r2SCAN on HSE06 geometries run on bixbyite In2O3 (Ia-3, no. 206), beryllium substituting for indium (BeIn), charge 0, spin 1/2, on the In site with 6 O at a mean 2.19 Å, about C1 symmetry, nucleus: In with 6 O at 2.09 to 2.21 Å, 2.18 Å from the atom with the most spin (remark: a lower, rearranged state exists) finished: ¹¹⁵In nuclear quadrupole coupling constant = -158 MHz, spin density integrated over the atom's Voronoi cell = -0.009 electrons